Simulation summary

Task: estimate the PBEsol result for MgO (P42/mnm) (on the lattice of ZnO).
Answer: lowest optical phonon at the zone centre (negative if imaginary) 102.0 cm⁻¹

Task: estimate the SevenNet-l3i5+D3(BJ) (machine-learned potential) result for InAl$_3$O$_6$ (Cm).
Answer: lowest optical phonon at the zone centre (negative if imaginary) 119.2 cm⁻¹

Q: What does MACE-MPA-0 (machine-learned potential) give for ZrVCu$_6$ (Pmm2)?
A: The lowest optical phonon at the zone centre (negative if imaginary) is 102.9 cm⁻¹.

Task: estimate the MACE-MPA-0 (machine-learned potential) result for Pd$_3$Au$_2$CuSn$_2$ (Pmm2).
Answer: lowest optical phonon at the zone centre (negative if imaginary) 45.42 cm⁻¹

Task: estimate the PET-OMAD-S (machine-learned potential) result for a two-dimensional (2D) nanosheet of ZrSnSe$_3$Te.
Answer: lowest optical phonon at the zone centre (negative if imaginary) 41.03 cm⁻¹

Q: What does MACE-MPA-0 (machine-learned potential) give for Mn3B (Cmcm)?
A: The lowest optical phonon at the zone centre (negative if imaginary) is 151.3 cm⁻¹.

Q: What does PBEsol give for CaAl2Si2 (P-3m1)?
A: The lowest optical phonon at the zone centre (negative if imaginary) is 124.2 cm⁻¹.

Task: estimate the PBE+D3 result for Lu2GaAlO6 (R3).
Answer: lowest optical phonon at the zone centre (negative if imaginary) 116.0 cm⁻¹

Task: estimate the MACE-MPA-0+D3(BJ) (machine-learned potential) result for Pb$_2$CO$_2$ (I-4m2).
Answer: lowest optical phonon at the zone centre (negative if imaginary) 28.84 cm⁻¹

Q: What does PBE+D3 give for hexagonal close-packed Sr?
A: The lowest optical phonon at the zone centre (negative if imaginary) is 37.77 cm⁻¹.

Q: What does PET-MAD-S 1.6 (machine-learned potential) give for BaAl4 (I4/mmm)?
A: The lowest optical phonon at the zone centre (negative if imaginary) is 100.5 cm⁻¹.

Task: estimate the PBEsol result for orthorhombic tridymite (SiO$_2$) (C222$_1$) (under uniaxial strain of +4.5% in the [010] direction).
Answer: lowest optical phonon at the zone centre (negative if imaginary) 55.83 cm⁻¹, mean electronic relative permittivity 2.190 and long-wavelength refractive index (mean over directions) 1.480
As measured, unstrained SiO2 (amorphous) has an electronic permittivity of 2.13. As measured, unstrained SiO2 (quartz, P3121) has a refractive index of 1.544 (optical frequencies).

Q: What does PET-OMat-S (machine-learned potential) give for MnIrB$_2$P$_2$ (P1) (remark: doubtful: this method may have relaxed the cell to another structure than the given one)?
A: The lowest optical phonon at the zone centre (negative if imaginary) is 135.2 cm⁻¹.

Q: What does r2SCAN give for ThRh$_2$ (P6$_3$/mmc) (under an applied pressure of 1.5 GPa)?
A: The lowest optical phonon at the zone centre (negative if imaginary) is 62.06 cm⁻¹.

Q: What does PET-OMat-S (machine-learned potential) give for NbNiSi (F-43m)?
A: The lowest optical phonon at the zone centre (negative if imaginary) is 246.2 cm⁻¹.

Task: estimate the PBE result for CdZnTe2 (R3m) (-2.4% biaxial strain in the (0001) plane).
Answer: lowest optical phonon at the zone centre (negative if imaginary) 31.47 cm⁻¹

Task: estimate the PBE result for delafossite AgScO$_2$ (R-3m).
Answer: lowest optical phonon at the zone centre (negative if imaginary) 93.05 cm⁻¹

Q: What does vdW-DF give for cubic SrTiO$_3$?
A: The lowest optical phonon at the zone centre (negative if imaginary) is -162.5 cm⁻¹.

Task: estimate the SevenNet-l3i5 (machine-learned potential) result for Pb$_2$TiHfO$_6$ (P4/mmm).
Answer: lowest optical phonon at the zone centre (negative if imaginary) -260.6 cm⁻¹

Q: What does PBE give for cubic BiTiBaNaO6 (F-43m)?
A: The lowest optical phonon at the zone centre (negative if imaginary) is -97.74 cm⁻¹.

Q: What does PBEsol give for AgCuAl$_2$ (P-6m2) (-1% (0001) biaxial strain)?
A: The lowest optical phonon at the zone centre (negative if imaginary) is 73.00 cm⁻¹.

Q: What does SevenNet-0 (machine-learned potential) give for In$_2$SiS (R3m)?
A: The lowest optical phonon at the zone centre (negative if imaginary) is 46.97 cm⁻¹.

Q: What does MACE-MPA-0+D3(BJ) (machine-learned potential) give for α-BeCl2 (Ibam) (+2% biaxial strain in the (100) plane)?
A: The lowest optical phonon at the zone centre (negative if imaginary) is 64.18 cm⁻¹.

Q: What does PET-MAD-S 1.6 (machine-learned potential) give for Cu$_3$PAs (Cmme)?
A: The lowest optical phonon at the zone centre (negative if imaginary) is 60.39 cm⁻¹.

Q: What does PBE+D4+SOC give for Se (P3$_1$21)?
A: The lowest optical phonon at the zone centre (negative if imaginary) is 125.5 cm⁻¹.

Q: What does PBE give for In$_2$AlAs$_2$Sb (P3m1)?
A: The lowest optical phonon at the zone centre (negative if imaginary) is 27.92 cm⁻¹.

Q: What does PET-OMat-S (machine-learned potential) give for La$_2$FeAlO$_6$ (R-3)?
A: The lowest optical phonon at the zone centre (negative if imaginary) is 46.42 cm⁻¹.

Task: estimate the LDA result for antifluorite Li$_2$S (+3.6% (110) biaxial strain).
Answer: lowest optical phonon at the zone centre (negative if imaginary) 290.9 cm⁻¹ and mean electronic relative permittivity 3.979

Q: What does PET-OMat-S (machine-learned potential) give for LiScCoH5 (P4/nmm) (-3% biaxial strain in the (001) plane)?
A: The lowest optical phonon at the zone centre (negative if imaginary) is 159.8 cm⁻¹.

Task: estimate the PBEsol result for Cs$_2$SiBrI$_5$ (I4mm).
Answer: lowest optical phonon at the zone centre (negative if imaginary) 18.28 cm⁻¹

Q: What does PET-OMat-S (machine-learned potential) give for Ni2PdSn (Fm-3m)?
A: The lowest optical phonon at the zone centre (negative if imaginary) is 147.0 cm⁻¹.

Q: What does SevenNet-0 (machine-learned potential) give for Ga5P2As2Sb (R3m)?
A: The lowest optical phonon at the zone centre (negative if imaginary) is 35.37 cm⁻¹.